DFT (r2SCAN) run on amorphous InGaZnO4 (cooled at 270 K/ps), Ga atom (bonded to 4 O; 3.15 Å from the defect) at an O vacancy holding two H (charge +2; as one H on metal and a hydroxyl; the missing O was bonded to 2 In and 1 Ga; nearest metals Ga at 1.8 Å, In at 2.4 Å, Zn at 2.9 Å, In at 3.0 Å and In at 3.7 Å) (remark: such values missed their lab check; a learned potential made the glass; the sign means little, as η is near 1) finished: C_Q (e²qQ/h) of ⁷¹Ga = -16.8 MHz, EFG asymmetry parameter η = 0.96